{"compound": "CuLa₂Zn", "space_group": "P4/mmm, no. 123", "method": "DFT (r2SCAN)", "electronic DOS at the Fermi energy [per eV per atom]": 1.05}
{"compound": "Ba₂CaInTe₅", "space_group": "Cmc2₁, no. 36", "method": "r2SCAN+rVV10", "electronic DOS at the Fermi energy [per eV per atom]": 0.53}
{"compound": "Ca₃InSn₃", "space_group": "C2/m, no. 12", "method": "DFT (r2SCAN)", "electronic DOS at the Fermi energy [per eV per atom]": 0.40}
{"compound": "CuAl2", "space_group": "I41/amd", "method": "DFT (r2SCAN)", "electronic DOS at the Fermi energy [per eV per atom]": 0.30}
{"compound": "In₂Se₄SnY", "space_group": "P2/m, no. 10", "method": "r2SCAN+rVV10", "electronic DOS at the Fermi energy [per eV per atom]": 0.30}
{"compound": "CoFe₆Rh", "space_group": "P4/mmm, no. 123", "method": "DFT (r2SCAN)", "electronic DOS at the Fermi energy [per eV per atom]": 0.32}
{"compound": "RhYZr₂", "space_group": "Immm, no. 71", "method": "DFT (r2SCAN)", "electronic DOS at the Fermi energy [per eV per atom]": 0.72}
{"compound": "PdSr₂Zn₅", "space_group": "Cmcm, no. 63", "method": "DFT (r2SCAN)", "electronic DOS at the Fermi energy [per eV per atom]": 0.47}
{"compound": "BaIn₉Zn₂", "space_group": "P6/mmm, no. 191", "method": "DFT (r2SCAN)", "electronic DOS at the Fermi energy [per eV per atom]": 0.44}
{"compound": "Bi₂In₄Mg", "space_group": "Cmmm, no. 65", "method": "r2SCAN+rVV10", "electronic DOS at the Fermi energy [per eV per atom]": 0.47}
{"compound": "Zr4Ga3", "space_group": "P6/mmm", "method": "DFT (r2SCAN)", "electronic DOS at the Fermi energy [per eV per atom]": 0.35}
{"compound": "Cr₂GaS₈Ti₂", "space_group": "Imm2, no. 44", "method": "DFT (r2SCAN)", "electronic DOS at the Fermi energy [per eV per atom]": 0.061}
{"compound": "HfMoSi", "space_group": "Pnma, no. 62", "method": "DFT (r2SCAN)", "electronic DOS at the Fermi energy [per eV per atom]": 0.38}
{"compound": "LaP₂Pd₇", "space_group": "I4/mmm, no. 139", "method": "DFT (r2SCAN)", "electronic DOS at the Fermi energy [per eV per atom]": 0.45}
{"compound": "Ge₂RhSc₂", "space_group": "P4/mbm, no. 127", "method": "DFT (r2SCAN)", "electronic DOS at the Fermi energy [per eV per atom]": 0.52}
{"compound": "Bi₃In₃Sc₁₀", "space_group": "P-62m, no. 189", "method": "DFT (r2SCAN)", "electronic DOS at the Fermi energy [per eV per atom]": 0.48}